Simulation summary

Pt8Ga2Ge (space group C2/m); r2SCAN; average Pt Bader charge -0.35 e; average Ga Bader charge 0.95 e; average Ge Bader charge 0.93 e
CeMgZn2 (space group Fm-3m); r2SCAN; average Ce Bader charge 1.14 e; average Mg Bader charge 1.45 e; average Zn Bader charge -1.30 e
Pr7C3Br10 (space group P-1); r²SCAN+rVV10; average Pr Bader charge 1.69 e; average C Bader charge -1.42 e; average Br Bader charge -0.76 e
Hf2Pt9Bi (space group P4/mmm); r2SCAN; average Hf Bader charge 2.02 e; average Pt Bader charge -0.55 e; average Bi Bader charge 0.93 e